DFT results

When substitutional niobium on the boron site (NbB) in h-BN is calculated with r2SCAN+rVV10, the nearest-neighbour Nb–N distance, charge state +2 is 1.87 Å, the displacement of Nb from the lattice site in charge state +2 is 1.07 Å, the nearest-neighbour Nb–N distance, charge state +1 is 1.92 Å, the displacement of Nb from the lattice site in charge state +1 is 1.19 Å, the nearest-neighbour Nb–N distance, charge state 0 is 1.97 Å and the displacement of Nb from the lattice site in charge state 0 is 1.27 Å.
We ran DFT-HSE06 on substitutional niobium on the silicon site (NbSi) in α-N₄Si₃ (6c Wyckoff site, 4 N neighbors, mean distance 1.74 Å) and found that its nearest-neighbour Nb–N distance, charge state +1 is 1.90 Å, its displacement of Nb from the lattice site in charge state +1 is 0.10 Å, its nearest-neighbour Nb–N distance, charge state 0 is 1.94 Å, its displacement of Nb from the lattice site in charge state 0 is 0.16 Å, its nearest-neighbour Nb–N distance, charge state -1 is 1.99 Å and its displacement of Nb from the lattice site in charge state -1 is 0.28 Å.
When substitutional niobium on the indium site (NbIn) in ordered In₀.₁₂₅Al₀.₈₇₅N (space group Cm) (ordered alloy) is calculated with DFT-r2SCAN, the nearest-neighbour Nb–N distance, charge state +2 is 1.93 Å, the displacement of Nb from the lattice site in charge state +2 is 0.05 Å, the nearest-neighbour Nb–N distance, charge state +1 is 1.97 Å, the displacement of Nb from the lattice site in charge state +1 is 0.11 Å, the nearest-neighbour Nb–N distance, charge state 0 is 2.04 Å and the displacement of Nb from the lattice site in charge state 0 is 0.26 Å.